Computed values

| Formula | Space group | Case | Functional | Remark | Result | lab value |
|---|---|---|---|---|---|---|
| K₂Pb(OH)₆ | No. 148 | Ba-for-K substitution | r2SCAN with HSE06 band edges | - | unpaired-electron count n_unp at a net charge of +1 0.00; unpaired-electron count n_unp at a net charge of 0 1; unpaired-electron count n_unp at a net charge of -1 0.00 | - |
| Y₂Ni₂In intermetallic | No. 65 | (010) facet, outermost layer Y, subsurface Ni | r2SCAN | - | work function φ 2.81 eV | - |
| LaAuSn intermetallic | No. 186 | (101̄2) facet, outermost layer Au, subsurface Sn and 2 La | r2SCAN | - | work function φ 3.35 eV | - |
| wurtzite AlN | P63mc | Ti on Al's site next to Zn on Al's site | PBE0 | - | complex binding energy (positive = bound) for Ti(Al)• + Zn(Al)× -> (Ti(Al)-Zn(Al))• 0.18 eV; complex binding energy (positive = bound) for Ti(Al)• + Zn(Al)′ -> (Ti(Al)-Zn(Al))× 0.68 eV; complex binding energy (positive = bound) for Ti(Al)× + Zn(Al)′ -> (Ti(Al)-Zn(Al))′ 0.14 eV | - |
| Co₂Ge (cobalt germanide) | No. 62 | dilute P impurity | r2SCAN | it replaces Ge; with a chemical potential of -0.21 eV for the replaced atom | heat of solution ΔH_sol from the pure element -1.16 eV | - |
| V₂O₅ (vanadium oxide) | No. 62 | Ce-for-vanadium substitution, on the 4c site with fractional coordinates (0.07, 0.25, 0.11) | r2SCAN+rVV10 with HSE06 band edges | - | ε(+1/0) − E_v 1.80 eV; donor ionization energy (+1/0) 1.76 eV; acceptor ionization energy (0/-1) 1.84 eV; E_c − ε(0/-1) 1.72 eV | - |
| BaF₄ (barium fluoride) | No. 11 | (011) facet, outermost layer half a plane of F, subsurface half a plane of F and F, from the bulk band edges | HSE06 | - | E_vac − E_CBM 6.33 eV | - |
| Ge₃O₄ | No. 135 | - | r2SCAN | - | energy above the hull (EAH) 100 meV atom⁻¹; cohesive energy (E_coh) 4.74 eV per atom; mass density 5.13 g/cm³ | - |
| CuInHfS₄ (copper indium hafnium sulfide) | No. 74 | F-for-S substitution, Wyck. 8h, x/a = 0, y/b = 0.01, z/c = 0.25 | HSE06 | further charges may be stable | ε(+1/0) − E_v 1.29 eV; donor ionization energy (+1/0) 0.01 eV | - |
| C₂₈H₂₈Br₂Cd₂N₄O₁₀ | No. 2 | (101) facet, outermost layer half a plane of H, subsurface H, O, H, half a plane of H and 2 H | r2SCAN+rVV10 | - | surface energy γ 0.16 J/m^2 | - |
| PuPS₄ | No. 2 | - | r2SCAN+rVV10 | - | magnitude of m_s(Pu) with SOC 4.56 μ_B; total spin magnetic moment with spin-orbit coupling 4.85 μB per formula unit | - |
| Ti₅FeSb₂ (titanium iron antimonide) | No. 140 | (101) facet, outermost layer Ti, subsurface Sb | r2SCAN | - | work function φ 3.69 eV | - |
| Cu2CdGeTe4 | I-42m | In on Cd's site, in the growth that favours it most | r2SCAN+rVV10 with HSE06 band edges | - | E_form at the VBM (q = +1) -0.05 eV; E_form at the VBM (q = 0) 0.61 eV | - |
| Al₂SbAs | No. 122 | Sb-site vacancy, growth conditions giving the lowest defect formation energy | r2SCAN+rVV10 with HSE06 band edges | further charges may be stable | defect formation energy at mid-gap 3.41 eV | - |
| Li₂O (lithium oxide) | No. 225 | O-site vacancy | DD-RSH-CAM | further charges may be stable | ε(+2/+1) − E_v 3.77 eV; E_c − ε(+2/+1) 5.35 eV; ε(+1/0) − E_v 5.38 eV; donor ionization energy (+1/0) 3.74 eV | - |
| orthorhombic BiSbSe3 | Pnma | Pb on Bi's site | HSE06 | - | ε(+1/-1) − E_v 0.47 eV; E_c − ε(+1/-1) 0.87 eV | - |
| MgZnSe₂ (magnesium zinc selenide) | No. 156 | Nd-for-Zn substitution | HSE06 | 4f levels left out | ε(+1/0) − E_v 2.74 eV; donor ionization energy (+1/0) 0.04 eV | - |
| C₂₀H₁₄O₂ | No. 2 | Cl-for-O substitution, μ_i fixed by the host's decomposition phases | r2SCAN+rVV10 with HSE06 band edges | further charges may be stable | defect formation energy at mid-gap 0.88 eV | - |
| SrSbF5 | Pbcm | (010) surface, ending in 2 F over Sb, from the bulk band edges | HSE06 | - | valence band maximum below the vacuum level 7.91 eV | - |
| beta-TeO₂ | - | (001) facet, outermost layer O, subsurface Te, from the bulk band edges | HSE06 | - | valence band maximum below the vacuum level 6.40 eV | - |
| B-Ta₂O₅ | No. 15 | Ta interstitial | r2SCAN with HSE06 band edges | further charges may be stable | ε(+5/+3) − E_v 3.60 eV; E_c − ε(+5/+3) 1.09 eV; ε(+3/+1) − E_v 3.77 eV; E_c − ε(+3/+1) 0.93 eV; ε(+1/-1) − E_v 4.15 eV; E_c − ε(+1/-1) 0.55 eV | - |
| barium tetragermanate-type BaSi₄O₉ | No. 150 | F-for-O substitution, Wyckoff site 6g, x = 0.26, y = 0.74, z = 0.68 | HSE06 | - | ε(+1/-1) − E_v 5.07 eV; E_c − ε(+1/-1) 1.38 eV | - |
| AgCd2GaS4 | Pmn21 | (100) surface, ending in S over 2 Cd, from the bulk band edges | r2SCAN | - | valence band maximum below the vacuum level 6.12 eV | - |
| bronze-phase TiO₂ | - | Ni-for-Ti substitution, most favourable growth environment for this defect, position 4i, (x, y, z) = (0.1, 0, 0.21) | r2SCAN with HSE06 band edges | - | defect formation energy at mid-gap 1.72 eV | - |
| CaGa₂As₂ (calcium gallium arsenide) | No. 194 | small electron polaron | r2SCAN | no self-trapped carrier was found | energy gain upon self-trapping 0.00 eV | - |
| ZnS (zinc sulfide) | No. 186 | (101̄0) facet, outermost layer Zn₇S₇, subsurface Zn₆S₆, from the bulk band edges | r2SCAN | - | valence band maximum below the vacuum level 6.61 eV | ZnS (phase not stated): ionisation energy 7.5 eV |
| alpha-SnS | No. 62 | (101) facet, outermost layer Sn, subsurface Sn and S, from the bulk band edges | r2SCAN+rVV10 | - | valence band maximum below the vacuum level 4.76 eV | SnS (Pnma): ionisation energy 4.71 eV (single crystal, 300 K, XPS) |
| Ir4ZnB3 | Pmmm | (010) surface, ending in half a plane of Ir2B over Ir2ZnB2 | r2SCAN | - | mean tensile surface stress (τ_11 + τ_22)/2 0.0 N/m | - |
| Ga₂TeSe₂ | No. 109 | F-for-Te substitution | r2SCAN+rVV10 with HSE06 band edges | - | ZPL (h⁺ capture at q = -1) 1.31 eV; lattice relaxation energy for hole capture by the -1 charge state 0.67 eV; ⟨ħω⟩ (h⁺ capture, initial q = -1) 13 meV; lower-bound Huang-Rhys factor for capture of a hole by the defect with charge -1 49.8; classical barrier height E_b for nonradiative h⁺ capture at q = -1 0.15 eV; luminescence peak if a centre of charge -1 captures a hole radiatively 0.64 eV | - |
| Hg₂CdS₃ (mercury cadmium sulfide) | No. 9 | diffusion of interstitial S, path: the easiest that leads in all three directions | r2SCAN+rVV10 on a learned potential's paths | - | migration barrier E_m for 3D percolation 0.29 eV | - |
| Li₃SbO₄ | No. 13 | F-for-O substitution, Wyckoff site 4g, x = 0.26, y = 0.14, z = 0.02 | r2SCAN with HSE06 band edges | - | ε(+1/-1) − E_v 3.96 eV; E_c − ε(+1/-1) 1.19 eV | - |
| alpha-Ge₃N₄ | - | Nd-for-Ge substitution, Wyckoff position 6c at (0.08, 0.51, 0), chemical potentials set by the host's decomposition phases | r2SCAN with HSE06 band edges | - | E_form at the VBM (q = +3) 2.87 eV; E_form at the VBM (q = +2) 3.58 eV; E_form at the VBM (q = +1) 4.93 eV; E_form at the VBM (q = 0) 4.63 eV; E_form at the VBM (q = -1) 5.68 eV | - |